According to DFT (r2SCAN), a Ga atom (bonded to 4 O; 3.65 Å from the defect) at an O vacancy holding one H (charge +1; as H on metal; the missing O was bonded to 1 In, 1 Ga and 2 Zn; nearest metals Ga at 1.9 Å, In at 2.2 Å, Zn at 2.3 Å, Zn at 2.5 Å and Zn at 3.6 Å) in amorphous InGaZnO$_4$ cooled from the melt at 270 K/ps (remark: such values missed their lab check; a learned potential made the glass; includes a lasting rearrangement of the glass) has a quadrupole coupling C_Q of ⁷¹Ga of -16.1 MHz and a field-gradient asymmetry η of 0.76.

According to HSE06 on r2SCAN geometries, a Ga atom (bonded to 4 O; 3.46 Å from the defect) at interstitial H (charge +1; as a hydroxyl; nearest metals Zn at 2.4 Å, In at 2.4 Å, Zn at 2.6 Å, Ga at 2.7 Å and Zn at 2.9 Å) in amorphous In-Ga-Zn-O (In:Ga:Zn = 2:2:1) (remark: such values missed their lab check; a learned potential made the glass) has a quadrupole coupling C_Q of ⁷¹Ga of 20.7 MHz.

At the HSE06 on r2SCAN geometries level, a Ga atom (bonded to 4 O; 3.93 Å from the defect) at interstitial H (charge -1; as H on metal; nearest metals Zn at 1.7 Å, In at 2.0 Å, Ga at 2.7 Å, In at 3.2 Å and In at 3.3 Å) in amorphous In-Ga-Zn oxide (In:Ga:Zn = 2:1:1) (remark: such values missed their lab check; a learned potential made the glass; usually not the lowest form at this charge) shows a quadrupole coupling C_Q of ⁷¹Ga of -20.2 MHz.

At the DFT (r2SCAN) level, a Ga atom (bonded to 4 O; 3.43 Å from the defect) at an O vacancy holding one H (charge +1; as H on metal; the missing O was bonded to 1 In, 1 Ga and 2 Zn; nearest metals Ga at 1.7 Å, Zn at 2.1 Å, Zn at 2.3 Å, In at 2.8 Å and Ga at 3.5 Å) in amorphous In-Ga-Zn oxide (In:Ga:Zn = 1:3:2) (remark: such values missed their lab check; a learned potential made the glass) shows a quadrupole coupling C_Q of ⁷¹Ga of 18.2 MHz and a field-gradient asymmetry η of 0.36.

At the DFT (r2SCAN) level, a Ga atom (bonded to 4 O; 3.72 Å from the defect) at interstitial H (charge +1; as a hydroxyl; nearest metals Zn at 2.5 Å, Zn at 2.5 Å, Zn at 2.7 Å, Zn at 2.9 Å and Zn at 3.2 Å) in amorphous Ga-Zn-O with Ga:Zn = 1:2 (remark: such values missed their lab check; a learned potential made the glass; includes a lasting rearrangement of the glass; the sign means little, as η is near 1) shows a quadrupole coupling C_Q of ⁷¹Ga of 16.4 MHz and a field-gradient asymmetry η of 0.92.

At the LAK on r2SCAN geometries level, a Ga atom (neighbours O at 1.84, 1.84, 1.87 and 1.87 Å; nearest metal Zn at 2.86 Å; 3.72 Å from the defect) at interstitial H (charge +1; as a hydroxyl; nearest metals Zn at 2.3 Å, Zn at 2.3 Å, Zn at 2.5 Å, In at 2.6 Å and In at 2.7 Å) in amorphous In-Ga-Zn oxide (In:Ga:Zn = 3:1:2) (remark: such values missed their lab check; a learned potential made the glass) shows a quadrupole coupling C_Q of ⁷¹Ga of 10.9 MHz and a field-gradient asymmetry η of 0.30.

According to DFT (r2SCAN), a Ga atom (bonded to 4 O; to 5 O without the defect; 2.11 Å from the defect) at an O vacancy holding two H (charge +2; as one H on metal and a hydroxyl; the missing O was bonded to 3 In and 1 Ga; nearest metals In at 2.1 Å, Ga at 2.1 Å, In at 2.4 Å, In at 2.6 Å and In at 3.3 Å) in amorphous In-Ga-O with In:Ga = 2:1 (remark: such values missed their lab check; a learned potential made the glass) has a quadrupole coupling C_Q of ⁷¹Ga of 22.4 MHz and a field-gradient asymmetry η of 0.49.

According to LAK on r2SCAN geometries, a Ga atom (neighbours O at 1.86, 1.86 and 1.88 Å; H at 1.60 Å; nearest metal Ga at 3.02 Å; 1.6 Å from the defect) at an O vacancy holding two H (charge 0; as two H on metals; the missing O was bonded to 3 Ga; nearest metals Ga at 1.8 Å, Ga at 2.0 Å, Ga at 2.4 Å, Ga at 2.8 Å and Zn at 3.2 Å) in amorphous In-Ga-Zn oxide (In:Ga:Zn = 1:4:1) (remark: such values missed their lab check; a learned potential made the glass) has a quadrupole coupling C_Q of ⁷¹Ga of 18.2 MHz and a field-gradient asymmetry η of 0.77.

At the DFT (r2SCAN) level, a Ga atom (bonded to 5 O; 3.93 Å from the defect) at an O vacancy holding one H (charge -1; as H on metal; the missing O was bonded to 3 Ga; nearest metals Ga at 1.7 Å, Ga at 1.8 Å, Ga at 2.5 Å, Ga at 3.0 Å and Ga at 3.7 Å) in amorphous Ga2O3 (remark: such values missed their lab check; a learned potential made the glass; metals trap two of the electrons, and in HSE06 such forms are almost never as stable as charge +1) shows a quadrupole coupling C_Q of ⁷¹Ga of 12.3 MHz and a field-gradient asymmetry η of 0.70.

According to LAK on r2SCAN geometries, a Ga atom (bonded to 4 O; 3.07 Å from the defect) at interstitial H (charge -1; as a hydroxyl; nearest metals Ga at 2.6 Å, Ga at 2.6 Å, In at 2.8 Å, Ga at 3.1 Å and Ga at 3.1 Å) in amorphous In-Ga-O with In:Ga = 1:5 (remark: such values missed their lab check; a learned potential made the glass; metals trap two of the electrons, and in HSE06 such forms are almost never as stable as charge +1) has a quadrupole coupling C_Q of ⁷¹Ga of -5.8 MHz.

According to DFT (r2SCAN), a Ga atom (bonded to 4 O; 3.81 Å from the defect) at an O vacancy holding two H (charge +2; as one H on metal and a hydroxyl; the missing O was bonded to 2 In, 1 Ga and 1 Zn; nearest metals Zn at 2.0 Å, Ga at 2.1 Å, In at 2.5 Å, In at 2.9 Å and Ga at 3.2 Å) in amorphous In-Ga-Zn-O (In:Ga:Zn = 1:2:1) (remark: such values missed their lab check; a learned potential made the glass) has a quadrupole coupling C_Q of ⁷¹Ga of 15.2 MHz and a field-gradient asymmetry η of 0.89.

According to LAK on r2SCAN geometries, a Ga atom (bonded to 4 O; 3.27 Å from the defect) at interstitial H (charge -1; as H on metal; nearest metals Ga at 1.6 Å, Zn at 1.8 Å, Ga at 2.9 Å, Ga at 3.2 Å and Zn at 3.2 Å) in amorphous Ga-Zn-O with Ga:Zn = 2:1 (remark: such values missed their lab check; a learned potential made the glass; usually not the lowest form at this charge; includes a lasting rearrangement of the glass) has a quadrupole coupling C_Q of ⁷¹Ga of 18.2 MHz.

According to DFT (r2SCAN), a Ga atom (bonded to 4 O at 1.80 to 1.88 Å) in amorphous In-Ga-Zn-O (In:Ga:Zn = 2:3:1) (defect-free, melt-quenched sample 1) (remark: such values missed their lab check; a learned potential made the glass) has a quadrupole coupling C_Q of ⁷¹Ga of 19.0 MHz and a field-gradient asymmetry η of 0.23.

At the DFT (r2SCAN) level, a Ga atom (bonded to 5 O at 1.87 to 2.01 Å) in amorphous In-Ga-O with In:Ga = 1:1 (defect-free, melt-quenched sample 1) (remark: such values missed their lab check; a learned potential made the glass) shows a quadrupole coupling C_Q of ⁷¹Ga of 15.6 MHz and a field-gradient asymmetry η of 0.38.